Simulation summary

r2SCAN on r2SCAN+rVV10 geometries run on a-Si:H (10% H, H12Si108 cell), reaction Si-H + HF → Si-F + H2 of one molecule with one Si-H bond, at one 1.49 Å bond picked as typical, with the attacked Si bonded to 2 H and 2 Si, and the leaving H to 1 Si (remark: not checked against measurements; a learned potential made the glass; some cells of the glass have a lower form) finished: relative energy ΔE of the reactant complex (free gas + empty glass = 0) = 0.42 eV
LAK on r2SCAN geometries run on amorphous Ga2O3, Ga atom (bonded to 4 O; 3.34 Å from the defect) at interstitial H (charge -1; as H on metal; nearest metals Ga at 1.5 Å, Ga at 2.9 Å, Ga at 2.9 Å, Ga at 3.0 Å and Ga at 3.3 Å) (remark: such values missed their lab check; a learned potential made the glass; usually not the lowest form at this charge) finished: ⁷¹Ga NMR quadrupolar coupling parameter C_Q = 24.8 MHz
B2GP-PLYP-D3(BJ)//ωB97X-D3(BJ) run on the gas-phase dissociative electron attachment e⁻ + IrOCl → IrCl⁻ + O (remark: not checked against measurements; a ground state's spin is unsure) finished: 0 K thermochemical limit for the reaction = 3.72 eV
HSE06 on r2SCAN geometries run on a-In–Ga–Zn–O with cation ratio In:Ga:Zn = 1:3:2, Ga atom (neighbours O at 1.79, 1.80 and 1.89 Å; nearest metal Ga at 2.91 Å; 1.62 Å from the defect) at an O vacancy (charge +1; the missing O was bonded to 2 Ga and 1 Zn; nearest metals Ga at 1.6 Å, Ga at 1.9 Å, Zn at 2.1 Å, Zn at 3.8 Å and Ga at 3.8 Å) (remark: not checked against measurements; a learned potential made the glass; this method's Ga and In couplings were 30 to 70% too small in two measured radicals; the isotropic part lacks core polarization; this form is never the stable one in HSE06) finished: A_iso(⁶⁹Ga) = 613 MHz, smallest-magnitude ⁶⁹Ga A-tensor principal value = 565 MHz, intermediate-magnitude principal value of the ⁶⁹Ga hyperfine tensor = 569 MHz, ⁶⁹Ga hyperfine principal value (largest in magnitude) = 704 MHz
r2SCAN on r2SCAN+rVV10 geometries run on bare RuAl(110), intact adsorbed CF3, coverage 1.00 per nm² (remark: at best metastable, as a reacted form is lower) finished: Φ (with adsorbate) = 5.24 eV
HISS run on alpha-quartz SiO2, vanadium at the Si position, total magnetization (μB): 1 for q = 0, 2 for q = -1 (remark: such values missed their lab check) finished: luminescence band width at 0 K for capture of an electron by the defect with charge 0 = 0.71 eV, full width at half maximum of the emission band at 0 K for hole capture at charge -1 = 0.69 eV
harmonic transition-state theory on optB88-vdW//rev-vdW-DF2 run on CH2CO* dissociation to CHCO* + H* at the (10-15) surface of ruthenium (remark: the same calculation in rev-vdW-DF2 missed its lab check on barriers) finished: log10 of the forward rate coefficient in s⁻¹ at 200 °C = 8.3, log10 of the forward rate coefficient in s⁻¹ at 300 °C = 9.1, log10 of the forward rate coefficient in s⁻¹ at 400 °C = 9.7, log10 of the reverse reaction rate per site in s⁻¹ at unit coverages and 300 °C = 4.9, log10 of the probability of reaction per surface impingement from the gas at 300 °C = 0.0
r2SCAN+rVV10 run on HfBr4 adsorbed on a bare TiN(100) slab, molecular adsorption, coverage 0.86 nm⁻² finished: deformation energy of the substrate = 0.81 eV, adsorbate preparation energy = 2.63 eV, interaction energy of adsorbate and substrate frozen in their adsorbed geometries = -7.19 eV, nonlocal correlation contribution to the adsorption energy (dispersion) = -0.82 eV, adsorption-induced change in zero-point energy = 0.02 eV, highest-frequency harmonic mode of the adsorbate = 207 1/cm